crystal & space group & case & method & atomic volume [Å³/atom] \\
\hline
Ti4ZnRh & P4/nmm & at 4 GPa & PET-MAD-S 1.6 (machine-learned potential) & 15.2 \\
tetragonal ordered Zn$_{0.5}$Cd$_{0.5}$KF$_3$ & P4/mmm & at 3 GPa & HSE06 & 15.0 \\